Computed values

We ran PW91 on YInN2 (space group R-3m) (remark: doubtful: it includes the strain energy of another functional's geometry) and found that its ΔE vs. P-3m1 order is -11.55 meV atom⁻¹.
We ran r2SCAN on HfOs2 (space group P6_3/mmc) (-0.75% axial strain in the [11-20] direction) and found that its calculated Eg is 0.00 eV. In the lab, unstrained HfOs2 (C14, P63/mmc) shows a band gap of 0 eV (a metal, no gap).
We ran LDA on HfMn4Al8 (space group I4/mmm) and found that its mean density of states in a window of roughly ±0.4 eV centred on EF is 0.676 states/eV per atom.
When SrAg2ZrTe4 (space group Cmm2) is calculated with SevenNet-l3i5 (machine-learned potential), the cell volume per atom is 33.4 Å³ per atom.